{"compound": "FePd", "space_group": "P4/nmm, no. 129", "method": "r²SCAN with spin–orbit coupling", "orbital magnetic moment of iron with spins along c [μ_B]": 0.056, "orbital magnetic moment of palladium with spins along c [μ_B]": 0.034, "orbital magnetic moment of iron with spins along the a axis [μ_B]": 0.040}
{"compound": "Sc3CoNi2", "space_group": "P4/mmm", "method": "r²SCAN with spin–orbit coupling", "orbital magnetic moment of nickel with spins along the a axis [μ_B]": 0.018}
{"compound": "CrTiSnO6", "space_group": "P42nm", "method": "r²SCAN with spin–orbit coupling", "orbital magnetic moment of chromium with spins along the a axis [μ_B]": -0.029}
{"compound": "ScTi2Co9", "space_group": "R-3m", "method": "r²SCAN with spin–orbit coupling", "Sc orbital moment for magnetization along [0.13 0.07 1] [μ_B]": -0.032, "Ti orbital moment for magnetization along [0.13 0.07 1] [μ_B]": -0.032, "orbital magnetic moment of scandium with spins along the b axis [μ_B]": -0.020, "orbital magnetic moment of titanium with spins along the b axis [μ_B]": -0.036}